DFT results

| Formula | Case | Method | Average distance between the defect N atom and 2 neighboring Al atoms [Å] |
|---|---|---|---|
| alpha-alumina | Zr–N defect pair (Zr_Al–N_O), defect charge 0, C1 point symmetry | HSE06 at r2SCAN's lattice | 1.861 |